Calculated properties

Q: What does PBEsol give for a single tantalum adatom at an A-type step, with its square microfacet, on Ir(111)?
A: The energy at the step's foot relative to the terrace is -1.601 eV.

Q: What does r²SCAN+rVV10 give for an adsorbed Ag monomer at a type-B step (triangular microfacet) on Al(111)?
A: The energy at the step's foot relative to the terrace is -0.754 eV.

Task: estimate the PBEsol result for a single Ir adatom at a close-packed step of Pt(100) (remark: the adatom is metastable, as it's lower once it enters or rearranges the surface; functionals disagree on its spin).
Answer: energy at the step's foot relative to the terrace -0.336 eV

Task: estimate the RPBE result for an adsorbed Al monomer at a type-B step (triangular microfacet) on Ru(0001).
Answer: energy at the step's foot relative to the terrace -0.686 eV

Task: estimate the RPBE result for a stepped V(110) surface with a single Rh adatom at a close-packed step (remark: the adatom is metastable, as it's lower once it enters or rearranges the surface).
Answer: energy at the step's foot relative to the terrace -0.441 eV

Q: What does r²SCAN+rVV10 give for an adsorbed Mg monomer at a type-B step (triangular microfacet) on Hf(0001) (remark: the slab's magnetism may be an artefact)?
A: The energy at the step's foot relative to the terrace is -0.352 eV.